Computed values

formula	symmetry	functional	result
Ca2Pd3Ge2	Pmma	r²SCAN	electronic density of states at the Fermi level N(E_F) 0.41 per eV per atom
TbTiGe	I4/mmm	r²SCAN	nearest-neighbour Ti–Ge distance 2.77 Å; nearest-neighbour Tb–Ge distance 2.98 Å
Mg6Ag10In	P-31m	r²SCAN	EFG tensor eigenvalue V_zz for Mg 0.65 ×10²¹ V/m²; electric field gradient asymmetry η at the magnesium nucleus 0.31; abs(C_Q) for Mg 3.11 MHz; position of the highest-frequency peak in the magnesium NQR spectrum 0.918 MHz; EFG tensor eigenvalue V_zz for In 7.10 ×10²¹ V/m²; electric field gradient asymmetry η at the indium nucleus 0.00
Ba2GdCl7	P21/c	r2SCAN+rVV10	5p orbital population per Ba atom (occupied states) 6.0; barycentre of the filled part of the Ba 5p band referenced to the valence band edge E_v -10.59 eV; 5d orbital population per Gd atom (occupied states) 1.6; 4f orbital population per Gd atom (occupied states) 7.1; barycentre of the filled part of the Gd 4f band referenced to the valence band edge E_v -3.29 eV; 3p orbital population per Cl atom (occupied states) 5.6
V6CoPt	Pm-3	r²SCAN	spectral reflectance R(λ) at 450 nm 62 %; spectral reflectance R(λ) at 550 nm 67 %; spectral reflectance R(λ) at 633 nm 71 %; spectral reflectance R(λ) at 650 nm 70 %
BaCdO2	Pnma	r²SCAN	energy above the convex hull 0.0 meV/atom; cohesive energy of the solid 4.25 eV atom⁻¹; calculated density 6.91 g cm⁻³
Sc2Ni8P	Amm2	r²SCAN	mean net atomic charge of Sc from Bader analysis 1.67 e; mean net atomic charge of Ni from Bader analysis -0.34 e; mean net atomic charge of P from Bader analysis -0.66 e
La8As4PSe3	R-3m	r2SCAN+rVV10	nearest-neighbour La–As distance 3.03 Å; nearest-neighbour La–P distance 3.03 Å; nearest-neighbour La–Se distance 3.09 Å
Na4Mn3CrS8	C2/m	r²SCAN	cell volume per atom 18.2 Å³ per atom
TiFePt14	P4/mmm	r²SCAN	formation energy from the elements -0.33 eV atom⁻¹
Cu2O(SeO4)	C2/m	r²SCAN	elastic constant C11 116 GPa; elastic constant C12 55.5 GPa; elastic constant C13 72.4 GPa; elastic constant C22 126 GPa; elastic constant C23 62.3 GPa; elastic constant C33 174 GPa
LiIn2Br3	Pnma	r2SCAN+rVV10	formation energy from the elements -1.02 eV atom⁻¹